First-principles data

Cu substituting for Si at the (211) twin boundary in C11b WSi$_2$, substituting for Si 3.4 Å from the boundary plane, one solute atom per 0.85 nm² | DFT (r2SCAN) (remark: not checked against measurements) | E$_{seg}$ vs. substitutional solute in bulk WSi$_2$ (E$_{seg}$ < 0: segregation favored): 0.30 eV
single niobium adatom at an A-type step, with its square microfacet, on Al(111) | transition-state theory on RPBE with r2SCAN+rVV10's prefactor (remark: the same calculation in r2SCAN+rVV10 missed its lab check on barriers; the adatom is metastable, as it's lower once it enters or rearranges the surface; functionals disagree on its spin) | Γ$_{edge}$ per path for hops along the step foot at 25 °C: 800000 s⁻¹ | Γ$_{edge}$ per path for hops along the step foot at 100 °C: 1.7e+07 s⁻¹ | Γ$_{edge}$ per path for hops along the step foot at 250 °C: 5.6e+08 s⁻¹ | Γ$_{edge}$ per path for hops along the step foot at 400 °C: 3.9e+09 s⁻¹
Cu (Fm$\bar{3}$m, No. 225), substitutional Co-Ti pair (both on Cu sites), 108-site supercell | RPBE on rescaled r2SCAN geometries (remark: the same calculation in r2SCAN missed its lab check on indium's pairs in Cu and Ag; the functionals find different magnetic states) | binding energy (most stable structure identified, positive for attraction and negative for repulsion): 0.385 eV
a bilayer of GaSe-type GaInTe2 (Te-Ga-In-Te from the bottom) on GaSe-type GaInTe2 (Te-In-Ga-Te from the bottom) with its upper layer shifted 7/12 of the cell's long diagonal from AbbA AccA stacking, sites lettered from the bottom, anions in capitals, AbbA BaaB is at 1/3 | r2SCAN+rVV10 (remark: not checked against measurements) | stacking energy relative to AbbA BaaB: 10.03 meV per unit cell | spacing of the atomic planes bounding the van der Waals gap: 3.541 angstrom
amorphous Ga-Zn oxide (Ga:Zn = 1:1), O atom (neighbours Ga at 1.86 Å (which has 4 O), Ga at 1.88 Å (4 O), Ga at 1.99 Å (5 O)), defect-free, quenched sample 6 | DFT (r2SCAN) (remark: not checked against measurements; a learned potential made the glass) | initial-state ΔBE(O 1s) vs. the O mean in the defect-free film: 0.23 eV
a free-standing (-111) film of 5 cation layers cut from monoclinic (P21/c) ZrO2, with 4 × (O replaced by NH) on each face per 44 Å² cell | r2SCAN+rVV10 (remark: not checked against measurements) | σ$_{surf}$ along the 6.76 Å cell vector (tension-positive convention): 1.29 N/m | in-plane surface stress normal to the 6.76 Å lattice vector (positive = tensile): 1.83 N/m | unsigned shear surface stress along the cell's 6.76 Å side: 0.44 N/m
a shorted capacitor of polar (Pca21) Hf0.5Zr0.5O2 (001) between O-ended RuO2(100) electrodes, 8 cation planes thick, ordered alloy, rutile RuO2 strained to fit the film, abrupt single-domain model, polarization counted from cubic fluorite, with 1/2 O added for each outermost cation at its top interface, polarized away from the top interface, at the interface that the polarization points away from | r2SCAN+rVV10 (remark: not checked against measurements; the film became distorted at an interface; the film reconstructed here) | distance along the interface normal from the film's last cations to the 1st electrode layer: 2.03 angstrom | first-layer buckling of the electrode: 0.64 angstrom | areal charge density σ of the nearer electrode half from Bader analysis: 0.98 e/nm² | average net Bader charge of the outermost O in the film: -0.91 e | maximum height of the film's O atoms above its outermost cation plane: 1.51 angstrom
a Si dangling bond (backed by two Si and one O) near the interface of SiO2 on Si(001) under 1.5% biaxial compression, 0.7 Å into the Si from interface 2, total charge 0, reaction: Si• + H2 → Si-H + H | r2SCAN + harmonic transition-state theory (remark: one path at one site in one model; the released atom ends up bonded, not free; only H's modes are counted; no tunnelling; the same calculation in HSE06 missed its lab check) | k$_H$/k$_D$ for the forward reaction at 125 °C: 4.6 | k$_H$/k$_D$ for the forward reaction at 400 °C: 2.8 | deuterium kinetic isotope effect (k$_H$/k$_D$) for the backward reaction at 125 °C: 3.6 | deuterium kinetic isotope effect (k$_H$/k$_D$) for the backward reaction at 400 °C: 2.2